Computed values

1. Zr$_3$Fe$_2$Si$_4$(010) surface (space group No. 12), thickness t = 7.8 Å: HSE06 electronic density of states near the Fermi level (within about 0.2 eV) 0.322 states/eV per atom, spin polarisation near the Fermi level -14.16 %, maximum spin magnetic moment on a single atom 2.930 μ_B
2. Sn$_2$Ni$_3$(10-11) surface (space group No. 166), thickness t = 4.4 Å: HSE06 (remark: doubtful: it includes the strain energy of another functional's geometry) surface energy γ 1.30 J m⁻²
3. ordered Sc$_{0.2}$In$_{0.6}$Ga$_{0.2}$N (space group No. 160), point defect Vac$_{N}^{×}$ (next to 1 Ga and 3 In), calculated in a cell of 30 atoms: HSE06 (remark: doubtful) net spin magnetization integrated over the cell 0.500 μ_B, maximum spin magnetic moment on a single atom 0.047 μ_B
4. kesterite Cu2ZnGeS4 (space group I-4), Ir substituting for Zn, 1 in 4: PBEsol (remark: doubtful) ΔE$_{sub}$ 2.84 eV
5. Cu$_3$Ba$_2$O$_4$Br$_2$ (space group No. 69), point defect Sb$_{Cu}$ (site 1 of 2), 1/9 substitution: vdW-DF-C09 (remark: doubtful: it includes the strain energy of another functional's geometry) ΔE$_{sub}$ -1.74 eV
6. CdCN2 (space group R-3m), (10-10) surface, 4.1 Å film: r2SCAN+D3(BJ) work function 5.37 eV
7. TlKCl$_2$ (space group No. 123), point defect Cu$_{i}^{×}$, calculated in a cell of 32 atoms: r2SCAN max. displacement of host atoms 0.589 Å
8. GaMn$_2$Ta (space group No. 225), point defect Ti$_{Ta}$, 1/8 substitution: r2SCAN (remark: doubtful) lattice constant a 6.144 Å, ⟨d$_{NN}$⟩ (dopant site, 8-fold coordination) 2.661 Å, atomic volume change ΔΩ/Ω$_0$ -0.314 %
9. HfSiC2 (space group P-4m2), B substituting for C, 1 in 16: r2SCAN lattice constant a 3.308 Å, lattice constant c 4.820 Å, ⟨d$_{NN}$⟩ (dopant site, 4-fold coordination) 2.154 Å, atomic volume change ΔΩ/Ω$_0$ 0.944 %
10. ZnLi$_4$N$_2$ (space group No. 12): DD-r2SCANH calculated bandgap energy 2.57 eV
11. CsGeSbBr$_6$ (space group No. 149): r2SCAN mean atomic volume 41.5 A^3/atom
12. Co$_3$Ru(11-20) surface (space group No. 187), thickness t = 3.8 Å: HISS net spin moment 2.01 μB/atom
13. In$_7$Mg$_2$(10-10) surface (space group No. 162), thickness t = 10.3 Å: HSEsol (remark: doubtful: it includes the strain energy of another functional's geometry) surface energy γ 0.61 J m⁻²
14. AlMn$_4$C$_2$As(11-20) surface (space group No. 187), thickness t = 5.8 Å: HISS calculated bandgap energy 0.00 eV
15. Ga$_3$Pt$_2$Sc$_3$ (space group No. 189): PBEsol elastic constant C$_{33}$ 132.6 GPa, elastic constant C$_{44}$ 72.48 GPa, Poisson's ratio ν$_H$ in the Hill approximation 0.321, longitudinal sound speed in the polycrystalline material 4.428 km s⁻¹, S-wave velocity of the polycrystalline material 2.273 km s⁻¹, elastic Debye temperature θ$_D$ 290.2 K
16. Sn$_2$Zn$_2$Sr(100) surface (space group No. 11), thickness t = 14.0 Å: HSE06 (remark: doubtful) electronic density of states near the Fermi level (within about 0.2 eV) 0.213 states/eV per atom
17. AlGa$_5$N$_3$Sb$_3$ (space group No. 8): PBEsol calculated bandgap energy 0.00 eV
18. TiCrAgS$_4$ (space group No. 24): mBEEF maximum spin magnetic moment on a single atom 2.998 μ_B
19. HfGeO4 (space group P4/nbm), (100) surface, 12.7 Å film: HSE06 average nearest-neighbor distance ⟨d$_{NN}$⟩ 1.838 Å, slab thickness between the outermost nuclei 12.09 Å, shortest interatomic distance 1.769 Å
20. Zn$_2$PdNb, thin film exposing the (110) face, ≈8-Å-thick layer with the outermost Nb substituted by W, indices in the ordered crystal's lattice basis: HSE06 work function 4.44 eV
21. Sc3AsTe2 (space group C2/c), (010) surface, 18.0 Å film: PBEsol calculated bandgap energy 0.00 eV
22. half-Heusler PtTiGe, point defect Lu$_{Ti}$, 1/8 substitution: r2SCAN lattice constant a 5.996 Å, ⟨d$_{NN}$⟩ (dopant site, 4-fold coordination) 2.698 Å, atomic volume change ΔΩ/Ω$_0$ 2.362 %
23. Cu$_3$IrMg$_4$ (space group No. 123), point defect Vac$_{Ir}^{×}$, calculated in a cell of 32 atoms: r2SCAN electronic density of states near the Fermi level (within about 0.4 eV) 0.339 states/eV per atom
24. YRu2Ge2 (space group I4/mmm), (100) surface, 8.4 Å film: r2SCAN work function 4.39 eV